{"compound": "GaZnAg3", "space_group": "#12", "method": "r2SCAN", "volume-specific absorption cross-section σ_abs/V of a small sphere in H₂O (400–700 nm) [μm²/μm³]": 15, "volume-specific absorption cross-section σ_abs/V of a small sphere in H₂O (700–1350 nm) [μm²/μm³]": 3.8}
{"compound": "PtFeV6", "space_group": "#200", "method": "r2SCAN", "shear modulus of elasticity [GPa]": 115, "Young's modulus (Y) [GPa]": 293, "ν": 0.27, "density [g/cm3]": 8.78, "bulk modulus (K) [GPa]": 212, "universal anisotropy index (5G_V/GR + KV/KR − 6)": 0.31}
{"compound": "ThSm2S5", "space_group": "#62", "method": "r2SCAN", "E_form [eV atom⁻¹]": -2.36}
{"compound": "AgPd12Hf3", "space_group": "#123", "method": "r2SCAN", "ωp [eV]": 3.71, "rms electron group velocity at EF [×10⁵ m/s]": 5.74, "product of resistivity and mean free path [×10⁻¹⁶ Ω m²]": 22.3, "minimum plasma frequency [eV]": 2.65, "maximum plasma frequency [eV]": 4.15, "resistivity × MFP along the best axis [×10⁻¹⁶ Ω m²]": 18.2}
{"compound": "Na3Ce2(CO3)4F", "space_group": "P63/mmc", "method": "r2SCAN+U", "E_form [eV atom⁻¹]": -2.44}
{"compound": "Fe2Na3Se4", "space_group": "#62", "method": "r2SCAN", "site-averaged Fe spin moment (incl. induced contributions) [μ_B]": 4.19}
{"compound": "AlGaBa", "space_group": "#8", "method": "r2SCAN", "average interband ε₂ between 800 and 2500 nm": 21}
{"compound": "NiAgFr2F6", "space_group": "#139", "method": "HSE06", "theoretical VBM–CBM gap [eV]": 1.77}
{"compound": "NaCaGeBr5", "space_group": "C2/c", "method": "r2SCAN+rVV10 shifted to the HSE06 gap", "n∞": 1.93, "optical permittivity ε_opt": 3.72, "n at 589 nm": 2.00, "Δn(λ → ∞)": 0.095, "optical anisotropy Δn (589 nm)": 0.120, "constringence": 17}
{"compound": "LaOF", "space_group": "F-43m", "method": "r2SCAN+SOC", "valence-band spin-splitting energy [meV]": 0.00, "conduction-electron spin splitting [meV]": 17}
{"compound": "CH7ClCuN2O6", "space_group": "#62", "method": "r2SCAN+rVV10", "shear modulus of elasticity [GPa]": 10.5, "Young's modulus (Y) [GPa]": 27.1, "ν": 0.29, "density [g/cm3]": 2.35, "bulk modulus (K) [GPa]": 21.6, "universal anisotropy index (5G_V/GR + KV/KR − 6)": 0.48}
{"compound": "MnBaP", "space_group": "#129", "method": "r2SCAN+rVV10", "compression modulus [GPa]": 33}
{"compound": "RuTa2P6O21", "space_group": "#14", "system": "99Ru Mössbauer resonance", "method": "r2SCAN", "δIS (Ru, rel. to Ru metal) [mm/s]": -1.04, "e²qQ for Ru [mm/s]": 0.27, "Vzz at the Ru nucleus [×10²¹ V/m²]": 3.50, "ruthenium electric field gradient (EFG) asymmetry parameter": 0.49}
{"compound": "GaRh2CaSi", "space_group": "#107", "method": "r2SCAN", "Vzz at the Ca nucleus [×10²¹ V/m²]": -2.76, "calcium electric field gradient (EFG) asymmetry parameter": 0.00, "magnitude of CQ(Ca) [MHz]": 2.73, "highest zero-field quadrupole resonance frequency of the Ca nuclei [MHz]": 0.584, "Vzz at the Rh nucleus [×10²¹ V/m²]": 3.39, "rhodium electric field gradient (EFG) asymmetry parameter": 0.05}
{"compound": "C8H10N4NiO6", "space_group": "#14", "method": "r2SCAN+rVV10", "average net Bader charge per Ni atom [e]": 1.33, "average net Bader charge per C atom [e]": 0.92, "average net Bader charge per O atom [e]": -1.26, "average net Bader charge per N atom [e]": -1.33, "average net Bader charge per H atom [e]": 0.42}
{"compound": "ZnAu2", "space_group": "#194", "method": "r2SCAN", "ωp [eV]": 8.43, "rms electron group velocity at EF [×10⁵ m/s]": 13.0, "product of resistivity and mean free path [×10⁻¹⁶ Ω m²]": 9.17, "minimum plasma frequency [eV]": 7.92, "maximum plasma frequency [eV]": 8.68, "resistivity × MFP along the best axis [×10⁻¹⁶ Ω m²]": 8.88}